With revPBE, we obtain for Al6P3AsSb2 (Pm, monoclinic) a calculated smallest direct gap of 0.753 eV.

Calculations on ordered Cd0.5Hg0.5S0.5Se0.5 (R3m, rhombohedral) with LAK yield a calculated smallest direct gap of 0.351 eV.

With PBE+D3(BJ), we obtain for BiGaO3 (R-3c, rhombohedral) a calculated smallest direct gap of 2.519 eV.

Calculations on TiGeO4 (Cmmm, orthorhombic) (under biaxial strain of +1% in the (010) plane) with HSEsol yield a calculated smallest direct gap of 2.735 eV.